{"compound": "clean Si(111)-2×2 with adatoms", "system": "reaction InCl3(g) → InCl2* + Cl* (dissociative adsorption; InCl2 goes to the Si rest atom and Cl to the Si adatom) at an adatom and the nearest rest atom (bare Si and bare Si), 1.54 nm² cell", "method": "r2SCAN+rVV10", "remark": "not checked against measurements", "reaction energy (from the separated reactants to the product) [eV]": -2.73}
{"compound": "GaN(10-10), with one NH2 on each top Ga and one H on each top N", "system": "reaction N-GaMe2* + N → N-GaMe(CH2)* + NH (hydrogen abstraction by a radical; following N-H* + GaMe3 → N-GaMe2* + CH4; the grafted Ga is bonded to one N and one NH2 of the surface), 0.99 nm² cell", "method": "r2SCAN+rVV10", "remark": "not checked against measurements", "reaction energy (from the separated reactants to the separated products) [eV]": 0.74, "reaction energy (from the separated reactants to the adsorbed products, before desorption) [eV]": 0.51, "desorption energy of the gaseous product [eV]": 0.23}
{"compound": "elementary step CH3CH2I* → CH2CH2I* + H* on PF3-covered Mo(110) with 3.6 preadsorbed PF3 per nm²", "system": "lateral cell area: 1.12 nm²", "method": "RPBE//rev-vdW-DF2", "remark": "not checked against measurements", "reaction energy (each species adsorbed separately) [eV]": 0.04}
{"compound": "decomposition of surface-bound CH3I to surface-bound CH3 and iodine adatom on Pt(111)", "method": "rev-vdW-DF2", "remark": "not checked against measurements", "reaction energy (each species adsorbed separately) [eV]": -1.28}
{"compound": "loss of CH3 from adsorbed Si(CH3)3(N(C(CH3)(NCH3))(CH3)), giving adsorbed Si(CH3)2(N(C(CH3)(NCH3))(CH3)) and adsorbed CH3 on Co(0001)", "method": "optB88-vdW//rev-vdW-DF2", "remark": "not checked against measurements", "reaction energy (each species adsorbed separately) [eV]": -0.66}
{"compound": "elementary step CCH2CHCCCHCHC* + O* → CCHCHCCCHCHC* + OH* on Ir(100)", "method": "optB88-vdW//rev-vdW-DF2", "remark": "not checked against measurements", "reaction energy (each species adsorbed separately) [eV]": -0.14}
{"compound": "Al(C2H5)I* → AlI* + C2H5* on D0₂₃ ZrAl3(110) (Al-terminated)", "method": "optB88-vdW//rev-vdW-DF2", "remark": "this method puts whole depositions too far uphill", "reaction energy (each species adsorbed separately) [eV]": 0.39}
{"compound": "reaction Hf(CH2)(CH3)Cp2* → Hf(CH3)Cp2* + CH2* on Si-terminated HfSi(210) (axes b < c < a)", "method": "r2SCAN+rVV10//rev-vdW-DF2", "remark": "this method puts whole depositions too far uphill", "reaction energy (each species adsorbed separately) [eV]": -0.04}
{"compound": "Si27C18O45H54 model of porous organosilicate glass (SiCOH) with two methyls for every three silicon atoms", "system": "reaction Si-O + H2S → Si-SH + H-O of one molecule with one Si-O bond, at one 1.63 Å bond selected for a low product energy, attacked Si coordinated by 3 O and 1 C, leaving O by 2 Si, Si–O–Si angle 151°", "method": "r2SCAN on r2SCAN+rVV10 geometries", "remark": "the same calculation in r2SCAN+rVV10 missed its lab check on reaction energies; the glass is a bond-switching model", "reaction energy (from the free gas and the empty glass, negative if favourable) [eV]": 0.36}
{"compound": "β-Si3N4(0001) with 6.0 × 10^14 cm⁻² NH2 and 6.0 × 10^14 cm⁻² NH", "system": "etch step ClF3(g) → ClF2 (near the surface, with no covalent bond to it) + F (held as an anion, near the surface but with no covalent bond to it), with none of the surface's bonds parted (the first reaction of ClF3 near the Si-N back bond (to *NH) of (*N)2(*NH)SiF), A = 1.50 nm² per surface cell", "method": "RPBE//r2SCAN+rVV10", "remark": "not checked against measurements; the gas has taken charge in one state, which semilocal DFT tends to put too low", "reaction energy (from the separated reactants to the product) [eV]": -0.46}
{"compound": "hydroxylated α-Al2O3(0001), with 15.3 bridging OH per nm²", "system": "reaction O-H* + Ta(NtBu)(NMe2)3 → O-Ta(NtBu)(NMe2)2* + HNMe2 (first ligand exchange), 1.37 nm² cell", "method": "rev-vdW-DF2//r2SCAN+rVV10", "remark": "not checked against measurements; other bonds change too", "reaction energy (from the separated reactants to the separated products) [eV]": -1.40}
{"compound": "Si2H6* → SiH3SiH2* + H* reaction on PF3-precovered (3.1 PF3/nm²) RuSi(110) of CsCl type with Ru/Si termination", "system": "lateral cell area: 0.97 nm²", "method": "rev-vdW-DF2", "remark": "not checked against measurements; an adsorbate has partly split; it may split as it lands", "reaction energy (each species adsorbed separately) [eV]": -0.14}
{"compound": "Si0.5Ge0.5(100)-(2×1), with one H on each dimer atom", "system": "etch step H(g) → H (on the site's neighbour Si), with none of the surface's bonds parted (the first reaction of H• near the Ge-Si back bond of (*Ge)(*Si)GeH2; once the site has reacted with 1 H2), near the site: one Si that starts bonded to Si at 2.35, Si at 2.37, Si at 2.38 and Ge at 2.39 Å, 1.22 nm² cell", "method": "r2SCAN+rVV10", "remark": "not checked against measurements; one random arrangement of the alloy", "reaction energy (from the separated reactants to the product) [eV]": -0.76}
{"compound": "the reaction Ir(CO)2* → Ir(CO)* + CO* on Si-terminated IrSi(011) (axes b < a < c) precovered with 15.3 Si per nm²", "system": "1.57 nm² cell", "method": "RPBE//rev-vdW-DF2", "remark": "this method puts whole depositions too far uphill; the surface itself rearranges; the layer rearranges into a lower form than its reference; an adsorbed state may be short-lived; the layer is metastable", "reaction energy (each species adsorbed separately) [eV]": 0.73}
{"compound": "AlH2(CH3)(ads) → AlH2(ads) + CH3(ads) on Ni2Al3(10-11) with Al termination", "method": "RPBE//rev-vdW-DF2", "remark": "this method puts whole depositions too far uphill", "reaction energy (each species adsorbed separately) [eV]": 0.16}
{"compound": "SiOₓ glass (x = 1.75, simulated as Si40O70)", "system": "reaction Si-O + H2 → Si-H + H-O of one molecule with one Si-O bond, lowest value found among bonds of this type", "method": "r2SCAN on r2SCAN+rVV10 geometries", "remark": "the same calculation in r2SCAN+rVV10 missed its lab check on reaction energies; the glass is a bond-switching model", "reaction energy (from the free gas and the empty glass, negative if favourable) [eV]": 0.49}
{"compound": "the reaction Si3H8* → SiH3SiHSiH3* + H* on Si-terminated tetragonal WSi2(112) precovered with 9.6 Si per nm²", "system": "1.24 nm² cell", "method": "optB88-vdW//rev-vdW-DF2", "remark": "not checked against measurements; the surface itself rearranges", "reaction energy (each species adsorbed separately) [eV]": -0.63}
{"compound": "Si36O75H6 model of amorphous SiO2 with a 1:6 OH-to-Si ratio", "system": "reaction Si-O + HBr → Si-Br + H-O of one molecule with one Si-O bond, lowest value found among bonds of this type", "method": "r2SCAN+rVV10", "remark": "this method missed its lab check on reaction energies; the glass is a bond-switching model", "reaction energy (from the free gas and the empty glass, negative if favourable) [eV]": -0.13}
{"compound": "decomposition of adsorbed HCOOH to adsorbed HCO and adsorbed OH on the Rh(100) surface", "method": "RPBE//rev-vdW-DF2", "remark": "not checked against measurements", "reaction energy (each species adsorbed separately) [eV]": -0.29}
{"compound": "a-As2Se3", "system": "reaction As-As + H2 → As-H + H-As of one molecule with one As-As bond, at one 2.51 Å bond picked for a low transition state and as typical, with the attacked As bonded to 1 Se and 2 As, and the leaving As to 2 Se and 1 As at angles of 89° and 107° to the bond", "method": "r2SCAN on r2SCAN+rVV10 geometries", "remark": "the same calculation in r2SCAN+rVV10 missed its lab check on reaction energies; a learned potential made the glass", "reaction energy (from the free gas and the empty glass, negative if favourable) [eV]": 0.71}
{"compound": "reaction CH2C(C)CH* → CH2CC* + CH* on Al/Cu-terminated θ-CuAl2(101)", "method": "rev-vdW-DF2", "remark": "not checked against measurements", "reaction energy (each species adsorbed separately) [eV]": 0.72}
{"compound": "reaction Al(N(CH3)2)(hfac)* → Al(hfac)* + N(CH3)2* on Al/Cu-terminated η2-CuAl(001) (axes b < c < a)", "system": "hfac: hexafluoroacetylacetonate", "method": "RPBE//rev-vdW-DF2", "remark": "this method puts whole depositions too far uphill", "reaction energy (each species adsorbed separately) [eV]": 0.57}
{"compound": "SiH3CH3* → SiH2CH3* + H* step on Si-terminated t-MoSi2(112) at a C6H6 precoverage of 1.8 nm⁻²", "system": "lateral cell area: 1.65 nm²", "method": "rev-vdW-DF2", "remark": "not checked against measurements; an adsorbed state may be short-lived", "reaction energy (each species adsorbed separately) [eV]": -0.64}
{"compound": "(0001)-oriented α-quartz (SiO2) with surface fluorine at an areal density of 9.7 atoms/nm²", "system": "etch step (*O)2SiF2 + HF(g) + NH3(g) → (*O)SiF3 + *OH + NH3(g) (HF breaking the Si-O back bond, with NH3 as the proton's relay), 1.44 nm² slab model", "method": "HSE06-D3(BJ)//r2SCAN+rVV10", "remark": "not checked against measurements", "reaction energy (from the separated reactants to the separated products) [eV]": 0.04, "reaction energy (from the separated reactants to the separated products, at the best site found) [eV]": -0.28, "reaction energy (from the separated reactants to the adsorbed products, before desorption) [eV]": -0.65}